Calculated properties

We ran HISS on Co substituting for Ga in ZnGaInO₄ (space group P2/m) (cation-ordered structure, total magnetic moment 3 μB for q = +1 and 4 μB for q = 0) (remark: the spin is unsure; a lower electronic state was found; such values missed their lab check) and found that its vertical emission energy if radiative (electron capture at charge +1) is 2.35 eV and its vertical photoionization energy (hole release from charge +1) is 1.69 eV.
When interstitial N in wurtzite AlN (charge -2, spin 1/2, about Cs symmetry, nucleus: N with 4 Al at 1.75 to 1.97 Å, with the most spin) is calculated with DFT-HSE06 (remark: this charge is never the stable one), the net p spin on the atom (in its PAW sphere) is 0.318 electrons.
When Al substituting for Si adjacent to a F interstitial in α-quartz SiO₂ (charge -1, spin 1/2, about C1 symmetry, nucleus: Al with 4 O at 1.70 to 1.83 Å, part of the defect, 1.83 Å from the atom with the most spin) is calculated with DFT-HSE06 (remark: the isotropic part lacks core polarization), the isotropic ²⁷Al hyperfine coupling a is -9.01 MHz and the axial ²⁷Al hyperfine coupling b (A∥ = a + 2b) is 1.77 MHz.
We ran scalar-relativistic CCSD(T) on a pair of neutral Ga and Hg atoms in vacuum (lowest potential curve found, separated-atom asymptote set to zero) (remark: not checked against measurements) and found that its interaction energy (2.4 Å apart) is 0.137 eV and its interaction energy (2.6 Å apart) is -0.099 eV.
We ran transition-state theory on rev-vdW-DF2//r2SCAN+rVV10 on RuO4 adsorbed on a full inhibitor layer of benzenethiol (bound by PhSH → C6H5* + S* + ½ H2; 1.9 per nm²) on Ru (0001), bare (slab cell with a surface area of 1.57 nm²) (remark: not checked against measurements; the inhibitors move aside, over an unknown barrier; with estimated vibrations) and found that its Arrhenius activation energy of molecular desorption (250 °C) is 2.43 eV, its log10 of the rate constant of molecular desorption in s⁻¹ (150 °C) is -11.2, its log10 of the rate constant of molecular desorption in s⁻¹ (250 °C) is -5.7 and its log10 of the rate constant of molecular desorption in s⁻¹ (350 °C) is -1.9.
When dissociation of adsorbed BH₂OC(CH₃)(CHC(CH₃)(O)) into acac* and BH₂* on Mo(321) (acac: acetylacetonate) is calculated with harmonic transition-state theory on RPBE//rev-vdW-DF2, the log10 of the forward rate constant in s⁻¹ (200 °C) is 7.7, the log10 of the forward rate constant in s⁻¹ (300 °C) is 8.7, the log10 of the forward rate constant in s⁻¹ (400 °C) is 9.3, the log10 of the backward rate constant in s⁻¹ (300 °C, per site at unit coverages) is 2.0 and the log10 of the reaction probability per collision from the gas (300 °C) is 0.0.
When an O vacancy (charge 0; 4.0 Å into the amorphous SiO2 from the interface; nearest its centre are Si at 1.3 Å, Si at 1.4 Å and O at 2.1 Å) in a stack of SiO₂ on the Si₃N₄ substrate is calculated with PBEsol on HSE06 geometries (remark: atoms' shifts narrowly missed their lab check; one small model of the interface), the initial-state Si 2p binding-energy shift caused by the defect (one atom 3.9 Å from the defect's centre, the higher in value of 2 sorts there) is 0.12 eV, the initial-state O 1s binding-energy shift caused by the defect (one atom 3.9 Å from the defect's centre) is -0.03 eV, the initial-state O 1s binding-energy shift caused by the defect (one atom 4.0 Å from the defect's centre) is -0.06 eV and the initial-state Si 2p binding-energy shift caused by the defect (mean over 2 atoms 4.2 Å from the defect's centre) is -0.08 eV.
We ran DFT-r2SCAN on Pd on a lattice site adjacent to a H interstitial in Si-I (charge +1, Cs symmetry, local vibrational mode: the highest of 2, mainly a stretch of Pd-H) and found that its isotope shift of the harmonic wavenumber (D in place of the defect's H) is -449.0 cm-1 and its harmonic H/D wavenumber ratio (D in place of the defect's H) is 1.408.